PrSbO4 [P21/c] | DFT-r2SCAN | root-mean-square displacement of Pr along one axis at 0 K 0.033 Å | root-mean-square displacement of Sb along one axis at 0 K 0.028 Å | root-mean-square displacement of O along one axis at 0 K 0.056 Å
chalcopyrite LiInSe2 [I-42d], holes | HSE06+SOC | thermopower at 600 K for a doping level of 1e+18 cm⁻³ 636 μV K⁻¹ | thermopower at 600 K for a doping level of 1e+19 cm⁻³ 439 μV K⁻¹ | thermopower at 600 K for a doping level of 1e+20 cm⁻³ 250 μV K⁻¹ | thermopower at 600 K for a doping level of 1e+21 cm⁻³ 100 μV K⁻¹
half-Heusler LaPdBi | r2SCAN+rVV10 and r2SCAN | wavenumber of the most intense infrared band 130 cm^-1 | band strength A of the most intense IR absorption 193 km/mol | total integrated IR intensity 195 km/mol | maximum polar-mode LO frequency ω$_{LO}$ 138 cm^-1
BaAl2Sb2O7 [R32], holes | HSE06+SOC | thermopower at 900 K for a doping level of 1e+18 cm⁻³ 754 μV K⁻¹ | thermopower at 900 K for a doping level of 1e+19 cm⁻³ 556 μV K⁻¹ | thermopower at 900 K for a doping level of 1e+20 cm⁻³ 359 μV K⁻¹ | thermopower at 900 K for a doping level of 1e+21 cm⁻³ 175 μV K⁻¹
trigonal FeIrBr$_{6}$ [P$\bar{3}$1c] | r2SCAN+U+rVV10 | rms thermal displacement of Fe atoms parallel to c at 298 K 0.133 Å | rms vibrational amplitude of iron in a direction perpendicular to c at 298 K 0.112 Å | rms thermal displacement of Ir atoms parallel to c at 298 K 0.111 Å | rms vibrational amplitude of iridium in a direction perpendicular to c at 298 K 0.095 Å | rms thermal displacement of Br atoms parallel to c at 298 K 0.131 Å | rms vibrational amplitude of bromine in a direction perpendicular to c at 298 K 0.119 Å
rhombohedral Ba$_{4}$Ir$_{3}$NbO$_{12}$ [R$\bar{3}$m] | DFT-r2SCAN (remark: without LO-TO splitting) | highest optical phonon frequency at Γ 792 cm^-1
orthorhombic Ca$_{3}$NbN$_{3}$ [Cmcm] | DFT-r2SCAN | maximum polar-mode LO frequency ω$_{LO}$ 767 cm^-1
hexagonal MoAl$_{5}$ [P6$_{3}$22], free carriers (electrons) | r2SCAN+SOC (remark: The undoped crystal's own electrons and holes change the coefficient by 10 μV/K or more up to 10²¹ per cm³ at 300 K, up to 10²¹ at 600 K and up to 10²¹ at 900 K, and the second set's often at heavier doping and lower temperature too. Those values hang on the overlap, and on giving electrons and holes the same relaxation time. HSE06 gives these bands no gap) | thermopower at 600 K for a doping level of 1e+18 cm⁻³ -1 μV K⁻¹ | thermopower at 600 K for a doping level of 1e+19 cm⁻³ -1 μV K⁻¹ | thermopower at 600 K for a doping level of 1e+20 cm⁻³ -1 μV K⁻¹ | thermopower at 600 K for a doping level of 1e+21 cm⁻³ 0 μV K⁻¹
orthorhombic BaSrSnO$_{4}$ [Cmcm] | DFT-r2SCAN | average electronic dielectric constant 3.83
LiSiB6 [Cmce] | DFT-r2SCAN | average energy of the polar longitudinal-optic modes 36 meV
ZnSnP14 [Pnma], electrons | DFT-HSE06 | thermopower at room temperature for a doping level of 1e+18 cm⁻³ -633 μV K⁻¹ | thermopower at room temperature for a doping level of 1e+19 cm⁻³ -434 μV K⁻¹ | thermopower at room temperature for a doping level of 1e+20 cm⁻³ -236 μV K⁻¹ | thermopower at room temperature for a doping level of 1e+21 cm⁻³ -57 μV K⁻¹
monoclinic PtSnSe$_{4}$ [C2/m] | r2SCAN+SOC (remark: The undoped crystal's own electrons and holes change the coefficient by 10 μV/K or more up to 10¹⁹ per cm³ at 900 K, and the second set's often at heavier doping and lower temperature too. Those values hang on the gap, and on giving electrons and holes the same relaxation time. r2SCAN usually makes a gap too narrow. HSE06 gives these bands a gap of 0.99 eV) | undoped electrical conductivity over relaxation time at 600 K 0.0072 ×10¹⁸ per Ω m s | undoped electrical conductivity over relaxation time at 900 K 0.14 ×10¹⁸ per Ω m s
trigonal YTiSbO$_{6}$ [P312] | DFT-r2SCAN | root-mean-square displacement of Y along one axis at 0 K 0.037 Å | root-mean-square displacement of Ti along one axis at 0 K 0.040 Å | root-mean-square displacement of Sb along one axis at 0 K 0.030 Å | root-mean-square displacement of O along one axis at 0 K 0.054 Å
tetragonal SrNi$_{2}$V$_{2}$O$_{8}$ [I4$_{1}$cd] | DFT-HSE06 | high-frequency dielectric constant ε$_{∞}$ 4.19 | optical index n 2.05 | Δn 0.022 | R (below E$_{g}$) 0.118 | clamped-ion polarisability 19.0 Å³ per formula unit
orthorhombic Ca$_{3}$Zn$_{3}$Al [Cmcm] | DFT-r2SCAN | temperature coefficient of resistivity at room temperature 0.36 % per K | ρ(77 K) 5.7 micro-ohm cm | 300 K resistivity of a 8 nm line along the most conductive of the three axes 31 micro-ohm cm | current-weighted MFP at room temperature 6.4 nm | transport relaxation time τ$_{tr}$ (Drude model, 300 K) 12 fs | electronic thermal conductivity from the Wiedemann–Franz law at room temperature 22 W m⁻¹ K⁻¹
rhombohedral Ca$_{3}$RuO$_{6}$ [R$\bar{3}$] | DFT-r2SCAN | magnetization M 0.2 Bohr magnetons per atom